Simulation summary

We ran PET-MAD-S 1.6 (machine-learned potential) on NiCu3 [Pmmm] and found that its mean atomic volume is 11.1 A^3/atom.
When rhombohedral MgGeSi2O6 [R3] is calculated with DFT (LDA), the CBM effective mass is 1.16 m0.
We ran DFT (LDA) on rock-salt scandium arsenide and found that its N(E) within ~0.4 eV of E_F is 0.159 states/eV per atom.
When the neutral P vacancy (VP) (next to 1 Al, 2 Ga and 1 In) in monoclinic InGaAlP3 [Cm] (under +1.6% of biaxial strain in the (100) plane (on the ordered crystal's own axes), 36-atom cell) is calculated with hybrid DFT (HSE06), the calculated energy separation between the highest filled and lowest empty states is 0.000 eV.